Relaxed structures from a DFT study of Ta on Si's site at the Si core of the 90° Shockley partial in SiC (F-43m)

They can include metastable forms and reference structures, such as a clean host or a free molecule. Learned potentials proposed many of the starting structures, and made any amorphous part.

The defect in the dipole's cell (C288Si287Ta, charge +2, net moment 1 μB), relaxed in r2SCAN:
576
Lattice="15.0888 -15.1411 0.0158 16.9147 15.1411 -0.0209 0 0 12.3218" pbc="T T T"
Si 17.447 -12.278 0.013
C 12.055 -10.419 0.011
Si 13.836 -9.782 0.01
C 8.445 -7.886 0.017
C 13.825 -7.885 0.006
Si 15.61 -7.255 0.005
C 15.648 -5.363 0.004
C 20.928 -5.378 0.005
Si 22.701 -4.783 0.021
Si 6.591 -4.733 0.013
C 22.754 -2.9 0.023
C 27.845 -2.918 0.007
C 6.425 -2.829 0.01
Si 2.859 -2.194 0.014
Si 14.054 -2.2 -0.001
C 2.611 -0.305 0.034
C 14.295 -0.316 -0.001
Si 0.8 0.324 0.005
Si 5.983 0.42 0.02
C 16.276 2.211 -0.005
C 27.267 2.155 0.006
Si 18.081 2.843 -0.007
Si 29.042 2.825 -0.006
Si 12.825 2.899 -0.002
C 18.151 4.733 -0.001
C 23.548 4.68 0.028
C 12.864 4.762 0.004
Si 25.352 5.322 0.005
Si 14.63 5.379 0.001
Si 19.949 5.351 0.004
C 9.339 7.244 -0.004
C 14.635 7.254 0.005
C 19.964 7.251 0.002
Si 11.104 7.855 0.018
Si 16.399 7.887 -0.001
Si 21.751 7.875 0.008
C 11.081 9.715 0.046
C 16.362 9.774 -0.004
C 21.724 9.781 -0.003
Si 12.827 10.356 0.005
Si 18.123 10.407 -0.007
C 18.025 12.297 -0.014
Si 14.469 12.906 -0.017
Si 10.919 0.493 0.132
Si 23.544 2.753 0.065
Si 24.524 -2.324 0.17
C 25.057 -0.501 0.606
Si 8.807 0.53 1.188
C 26.59 -0.494 1.316
C 13.051 -12.937 1.548
C 14.737 -10.407 1.549
C 20.025 -10.355 1.534
Si 16.502 -9.769 1.548
C 11.133 -7.893 1.548
C 16.491 -7.883 1.545
C 21.775 -7.877 1.537
Si 12.934 -7.262 1.548
Si 23.546 -7.288 1.549
Si 18.261 -7.246 1.544
C 12.972 -5.357 1.547
C 18.293 -5.366 1.542
C 7.556 -5.3 1.549
Si 9.389 -4.706 1.529
Si 14.78 -4.733 1.545
Si 20.069 -4.75 1.544
C 20.151 -2.867 1.538
C 9.5 -2.772 1.54
C 14.889 -2.838 1.546
Si 11.396 -2.162 1.547
Si 16.707 -2.203 1.537
C 22.171 -0.381 1.487
C 16.938 -0.317 1.523
Si 18.766 0.313 1.496
Si 30.17 0.311 1.513
C 3.252 2.235 1.536
C 13.646 2.218 1.538
C 18.96 2.2 1.527
C 8.445 2.333 1.468
Si 20.796 2.804 1.532
Si 4.965 2.925 1.523
Si 15.428 2.852 1.538
Si 10.203 2.958 1.522
C 15.494 4.736 1.54
C 20.846 4.709 1.542
C 26.244 4.663 1.54
C 10.218 4.798 1.536
Si 6.691 5.413 1.508
Si 11.99 5.386 1.542
Si 17.275 5.369 1.54
C 17.289 7.259 1.54
C 22.668 7.25 1.55
Si 13.748 7.875 1.546
Si 19.069 7.888 1.541
C 13.713 9.749 1.548
C 19.039 9.786 1.536
Si 15.461 10.395 1.536
Si 20.813 10.426 1.54
C 15.369 12.28 1.525
Si 17.104 12.93 1.526
C 16.889 14.821 1.522
Si 14.81 -12.296 1.552
Si 11.132 -9.813 1.553
Si 7.546 -7.246 1.561
C 23.543 -5.444 1.558
Si 25.292 -4.836 1.624
C 3.805 -2.814 1.565
Si 21.927 -2.271 1.552
Si 26.965 -2.33 1.555
Si 5.566 -2.138 1.592
C 11.757 -0.303 1.585
C 5.324 -0.249 1.615
Si 13.509 0.331 1.553
Si 3.459 0.353 1.569
Si 26.268 2.722 1.552
Si 22.654 5.323 1.568
C 11.988 7.244 1.555
C 25.264 -2.995 1.714
C 24.383 2.106 1.656
Si 23.92 0.231 1.868
C 9.096 -0.277 2.907
C 29.278 -0.338 3.012
Si 21.342 0.269 3.018
Si 27.4 0.262 2.963
Si 7.568 2.964 3.017
C 7.577 4.809 3.042
C 15.713 -12.926 3.091
Si 17.456 -12.28 3.095
C 12.051 -10.426 3.09
C 17.393 -10.399 3.089
Si 13.833 -9.786 3.088
Si 19.143 -9.75 3.083
C 8.444 -7.889 3.098
C 13.825 -7.89 3.086
C 19.131 -7.882 3.083
Si 10.243 -7.252 3.09
Si 15.609 -7.257 3.085
Si 20.894 -7.268 3.08
C 15.649 -5.367 3.084
C 20.904 -5.413 3.084
C 10.27 -5.324 3.085
Si 22.671 -4.843 3.091
Si 12.096 -4.718 3.091
Si 17.436 -4.733 3.082
Si 6.652 -4.646 3.096
C 22.677 -3.018 3.088
C 27.848 -2.904 3.102
C 12.196 -2.815 3.107
C 17.54 -2.846 3.079
C 6.651 -2.666 3.089
Si 2.854 -2.198 3.098
Si 14.049 -2.197 3.094
Si 19.331 -2.222 3.076
Si 8.614 -2.109 3.056
C 2.628 -0.305 3.097
C 14.301 -0.311 3.104
C 19.546 -0.334 3.055
Si 0.817 0.325 3.076
Si 16.114 0.326 3.081
Si 10.875 0.354 3.081
C 11.013 2.238 3.056
C 16.283 2.212 3.076
C 21.658 2.157 3.095
C 27.243 2.161 3.065
C 5.818 2.357 3.067
Si 18.089 2.843 3.072
Si 29.031 2.815 3.061
Si 12.793 2.86 3.07
C 12.845 4.735 3.081
C 18.158 4.736 3.077
C 23.545 4.68 3.129
Si 25.352 5.319 3.087
Si 9.34 5.408 3.071
Si 14.62 5.366 3.079
Si 19.957 5.357 3.082
C 14.628 7.244 3.084
C 9.338 7.255 3.081
C 19.977 7.265 3.08
Si 11.107 7.85 3.1
Si 16.396 7.883 3.08
Si 21.771 7.901 3.086
C 11.091 9.699 3.129
C 16.359 9.77 3.077
C 21.764 9.83 3.076
Si 12.827 10.358 3.094
Si 18.121 10.405 3.075
C 18.021 12.296 3.068
Si 14.463 12.915 3.057
Si 6.006 0.512 3.21
Si 23.533 2.754 3.186
Si 24.358 -2.348 3.266
C 23.845 -0.514 3.73
Si 8.11 0.528 4.246
C 22.305 -0.501 4.403
C 26.733 -0.382 4.548
C 8.433 2.328 4.549
C 13.037 -12.941 4.623
Si 14.804 -12.301 4.629
C 14.734 -10.411 4.629
C 20.028 -10.358 4.631
Si 11.15 -9.791 4.631
Si 16.5 -9.772 4.628
C 11.144 -7.883 4.627
C 16.489 -7.887 4.626
C 21.777 -7.876 4.621
Si 12.94 -7.258 4.627
Si 18.258 -7.25 4.623
Si 23.546 -7.279 4.636
Si 7.544 -7.24 4.638
C 12.979 -5.359 4.625
C 18.289 -5.373 4.623
C 23.545 -5.428 4.644
C 7.553 -5.301 4.633
Si 20.063 -4.763 4.622
Si 9.37 -4.681 4.628
Si 14.784 -4.735 4.625
C 20.139 -2.891 4.619
C 3.812 -2.827 4.625
C 14.897 -2.843 4.626
C 9.414 -2.744 4.635
Si 21.91 -2.328 4.61
Si 26.959 -2.273 4.632
Si 11.311 -2.171 4.65
Si 16.71 -2.205 4.621
Si 5.578 -2.148 4.634
C 16.938 -0.318 4.62
Si 13.461 0.345 4.636
Si 18.746 0.317 4.602
Si 30.149 0.308 4.571
C 3.255 2.232 4.624
C 13.631 2.222 4.617
C 18.947 2.206 4.616
Si 20.776 2.819 4.62
Si 26.338 2.802 4.638
Si 4.972 2.921 4.62
Si 10.187 2.913 4.584
Si 15.427 2.851 4.614
C 15.491 4.735 4.619
C 20.839 4.721 4.627
C 26.279 4.708 4.623
C 10.213 4.769 4.606
Si 22.647 5.337 4.649
Si 6.694 5.411 4.594
Si 11.983 5.375 4.621
Si 17.275 5.367 4.618
C 11.986 7.235 4.637
C 17.289 7.256 4.619
C 22.665 7.259 4.631
Si 13.747 7.868 4.625
Si 19.07 7.886 4.62
C 13.716 9.741 4.627
C 19.039 9.782 4.614
Si 15.461 10.396 4.616
Si 20.815 10.421 4.615
C 15.368 12.285 4.603
Si 17.104 12.931 4.604
C 16.888 14.823 4.586
Si 25.301 -4.825 4.683
C 25.278 -2.975 4.739
C 5.19 -0.28 4.691
C 11.579 -0.279 4.677
Si 3.421 0.345 4.653
C 24.556 2.14 4.741
Si 24.988 0.257 4.954
C 7.886 -0.281 5.985
Si 21.516 0.26 6.047
Si 8.337 -2.156 6.101
C 19.635 -0.337 6.101
C 29.36 -0.341 6.126
Si 27.565 0.261 6.081
C 21.689 2.158 6.137
C 5.873 2.266 6.148
C 11.047 2.334 6.149
Si 7.581 2.95 6.098
C 7.577 4.795 6.129
Si 9.342 5.394 6.146
C 18.032 12.299 6.147
Si 14.467 12.906 6.143
C 15.708 -12.927 6.171
Si 17.452 -12.279 6.173
C 12.055 -10.421 6.172
C 17.393 -10.395 6.168
Si 13.836 -9.783 6.171
Si 19.143 -9.735 6.162
C 8.444 -7.884 6.178
C 13.826 -7.887 6.168
C 19.136 -7.866 6.163
Si 10.244 -7.253 6.165
Si 15.61 -7.257 6.166
Si 20.905 -7.248 6.161
C 15.65 -5.366 6.165
C 20.928 -5.378 6.166
C 10.277 -5.336 6.153
Si 22.701 -4.784 6.182
Si 6.603 -4.699 6.173
Si 12.098 -4.727 6.162
Si 17.438 -4.733 6.163
C 22.754 -2.9 6.184
C 27.844 -2.918 6.168
C 6.536 -2.796 6.168
C 12.201 -2.829 6.161
C 17.546 -2.844 6.16
Si 2.872 -2.195 6.173
Si 14.045 -2.204 6.162
Si 19.344 -2.219 6.152
C 2.62 -0.307 6.192
C 14.285 -0.316 6.162
Si 0.805 0.323 6.164
Si 16.098 0.325 6.151
Si 6.048 0.387 6.19
Si 10.968 0.506 6.242
C 16.274 2.212 6.157
C 27.267 2.155 6.166
Si 18.082 2.844 6.154
Si 23.544 2.754 6.226
Si 29.042 2.824 6.155
Si 12.825 2.901 6.155
C 18.152 4.734 6.16
C 23.548 4.682 6.19
C 12.858 4.759 6.163
Si 25.351 5.324 6.166
Si 14.628 5.378 6.161
Si 19.95 5.354 6.165
C 9.34 7.242 6.157
C 14.633 7.253 6.165
C 19.967 7.255 6.163
Si 11.104 7.854 6.179
Si 16.4 7.887 6.16
Si 21.756 7.886 6.168
C 11.081 9.714 6.207
C 16.363 9.774 6.156
C 21.735 9.793 6.158
Si 12.827 10.355 6.166
Si 18.126 10.408 6.154
Si 24.524 -2.324 6.33
C 25.057 -0.501 6.767
Si 8.744 0.528 7.402
C 26.59 -0.495 7.477
C 9.415 -2.744 7.603
C 22.172 -0.381 7.649
C 8.438 2.325 7.635
C 13.051 -12.938 7.707
Si 14.81 -12.296 7.711
C 14.738 -10.408 7.71
C 20.028 -10.36 7.691
Si 11.132 -9.814 7.712
Si 16.503 -9.769 7.708
C 11.134 -7.896 7.706
C 16.492 -7.884 7.706
C 21.775 -7.877 7.698
Si 12.934 -7.263 7.707
Si 23.546 -7.289 7.71
Si 7.544 -7.24 7.72
Si 18.261 -7.246 7.704
C 12.973 -5.359 7.705
C 18.295 -5.367 7.703
C 23.543 -5.444 7.719
C 7.552 -5.298 7.71
Si 20.07 -4.75 7.705
Si 9.37 -4.681 7.668
Si 14.781 -4.735 7.704
C 20.153 -2.868 7.699
C 3.828 -2.81 7.718
C 14.891 -2.84 7.702
Si 21.928 -2.271 7.713
Si 26.965 -2.33 7.715
Si 11.336 -2.173 7.679
Si 16.708 -2.205 7.697
Si 5.608 -2.143 7.727
C 11.698 -0.298 7.734
C 16.935 -0.318 7.684
Si 13.495 0.342 7.706
Si 18.765 0.313 7.657
Si 30.17 0.31 7.671
Si 3.468 0.352 7.723
C 3.258 2.233 7.695
C 13.636 2.222 7.697
C 18.959 2.2 7.687
Si 26.268 2.722 7.713
Si 20.796 2.804 7.693
Si 4.972 2.919 7.679
Si 15.427 2.854 7.698
Si 10.199 2.952 7.695
C 15.491 4.737 7.701
C 20.845 4.71 7.703
C 26.244 4.663 7.7
C 10.215 4.791 7.698
Si 22.653 5.325 7.728
Si 6.691 5.414 7.668
Si 11.988 5.383 7.705
Si 17.275 5.369 7.7
C 11.987 7.241 7.716
C 17.29 7.259 7.701
C 22.667 7.252 7.711
Si 13.747 7.873 7.707
Si 19.07 7.89 7.701
C 13.713 9.748 7.709
C 19.042 9.788 7.697
Si 15.461 10.394 7.697
Si 20.819 10.43 7.696
C 15.369 12.279 7.684
Si 17.103 12.929 7.683
C 16.887 14.82 7.678
Si 25.292 -4.837 7.785
C 5.343 -0.253 7.773
C 24.384 2.106 7.817
C 25.263 -2.996 7.875
Si 23.921 0.231 8.03
C 9.089 -0.277 9.077
Si 27.4 0.262 9.124
C 15.711 -12.926 9.25
C 12.051 -10.426 9.25
C 17.393 -10.399 9.247
Si 13.833 -9.786 9.248
Si 19.143 -9.749 9.241
C 13.825 -7.89 9.247
C 19.131 -7.882 9.242
Si 10.242 -7.253 9.241
Si 15.61 -7.258 9.245
Si 20.894 -7.267 9.24
C 15.649 -5.367 9.243
C 20.905 -5.413 9.245
C 10.268 -5.323 9.223
Si 12.095 -4.718 9.242
Si 17.437 -4.734 9.242
C 22.678 -3.018 9.249
C 12.19 -2.811 9.238
C 17.54 -2.847 9.238
Si 2.852 -2.197 9.244
Si 14.043 -2.199 9.24
Si 19.331 -2.222 9.236
Si 8.602 -2.112 9.156
C 2.62 -0.305 9.245
C 19.546 -0.334 9.215
C 29.278 -0.338 9.172
Si 0.813 0.325 9.23
Si 16.104 0.327 9.237
Si 21.342 0.269 9.178
C 11.011 2.238 9.225
C 16.28 2.212 9.235
C 27.243 2.161 9.225
C 5.815 2.363 9.233
Si 18.087 2.842 9.232
Si 29.031 2.814 9.221
Si 12.791 2.861 9.239
Si 7.564 2.975 9.185
C 12.843 4.735 9.243
C 18.157 4.735 9.238
C 7.575 4.814 9.204
Si 25.352 5.319 9.247
Si 9.341 5.407 9.235
Si 14.619 5.365 9.242
Si 19.956 5.356 9.242
C 14.627 7.244 9.245
C 9.338 7.254 9.242
C 19.976 7.264 9.241
Si 16.395 7.882 9.241
Si 21.77 7.9 9.246
C 16.359 9.769 9.237
C 21.763 9.83 9.238
Si 18.12 10.405 9.234
C 18.02 12.295 9.223
Si 14.463 12.915 9.216
Si 17.454 -12.28 9.253
C 8.444 -7.889 9.257
Si 22.671 -4.843 9.252
Si 6.65 -4.647 9.254
C 27.848 -2.904 9.263
C 6.649 -2.664 9.26
C 14.276 -0.311 9.259
Si 10.862 0.358 9.265
C 21.657 2.157 9.256
Si 23.533 2.754 9.346
C 23.545 4.679 9.289
Si 11.108 7.85 9.262
C 11.091 9.699 9.289
Si 12.826 10.358 9.255
Si 24.358 -2.348 9.427
Si 5.983 0.518 9.372
C 23.845 -0.514 9.892
Si 8.082 0.551 10.395
C 22.305 -0.501 10.564
C 9.482 -2.772 10.695
C 26.734 -0.382 10.709
Si 30.149 0.308 10.731
C 8.434 2.339 10.71
C 16.888 14.824 10.745
C 13.036 -12.941 10.784
Si 14.803 -12.301 10.789
C 14.733 -10.411 10.79
C 20.023 -10.351 10.79
Si 11.15 -9.791 10.791
Si 16.5 -9.772 10.788
C 11.143 -7.88 10.784
C 16.489 -7.886 10.787
C 21.776 -7.874 10.782
Si 12.939 -7.256 10.785
Si 18.258 -7.25 10.783
Si 23.546 -7.278 10.798
Si 7.544 -7.249 10.797
C 12.977 -5.356 10.78
C 18.289 -5.373 10.784
C 23.545 -5.427 10.805
C 7.553 -5.305 10.794
Si 20.063 -4.763 10.783
Si 25.302 -4.825 10.844
Si 9.381 -4.714 10.771
Si 14.783 -4.733 10.782
C 20.138 -2.891 10.78
C 3.787 -2.832 10.779
C 14.892 -2.841 10.779
Si 21.91 -2.328 10.771
Si 26.96 -2.273 10.793
Si 11.357 -2.163 10.792
Si 16.707 -2.204 10.778
Si 5.531 -2.137 10.773
C 5.15 -0.273 10.841
C 11.579 -0.277 10.85
C 16.932 -0.318 10.775
Si 3.396 0.345 10.805
Si 13.445 0.343 10.806
Si 18.743 0.317 10.759
C 3.245 2.235 10.783
C 13.634 2.22 10.779
C 18.946 2.205 10.775
Si 15.425 2.849 10.776
Si 20.775 2.818 10.78
Si 26.339 2.802 10.798
Si 4.959 2.932 10.781
Si 10.194 2.913 10.762
C 15.491 4.734 10.78
C 20.838 4.719 10.787
C 26.279 4.708 10.783
C 10.214 4.77 10.77
Si 22.646 5.334 10.81
Si 6.691 5.414 10.757
Si 11.984 5.375 10.787
Si 17.274 5.365 10.779
C 11.986 7.236 10.798
C 17.288 7.255 10.78
C 22.664 7.256 10.791
Si 13.747 7.869 10.787
Si 19.067 7.883 10.78
C 13.716 9.741 10.788
C 19.035 9.779 10.775
Si 15.46 10.396 10.776
Si 20.807 10.417 10.773
C 15.368 12.285 10.763
Si 17.104 12.931 10.762
C 25.279 -2.974 10.9
C 24.557 2.14 10.902
Si 24.988 0.257 11.115
C 7.748 -0.178 12.126
Si 21.515 0.26 12.207
Si 27.566 0.261 12.243
C 15.704 -12.926 12.332
C 17.392 -10.394 12.33
Si 19.141 -9.732 12.325
C 19.136 -7.864 12.325
Si 10.246 -7.258 12.326
Si 20.905 -7.247 12.323
C 10.28 -5.336 12.313
Si 12.104 -4.726 12.323
Si 17.436 -4.732 12.323
C 12.211 -2.829 12.321
C 17.542 -2.843 12.32
Si 19.342 -2.219 12.312
Ta 8.337 -2.113 12.266
C 19.632 -0.337 12.26
C 29.362 -0.341 12.288
Si 16.099 0.325 12.31
C 21.689 2.158 12.297
C 5.85 2.288 12.308
C 11.065 2.338 12.314
Si 7.574 2.949 12.265
C 7.574 4.796 12.29
Si 9.341 5.395 12.308
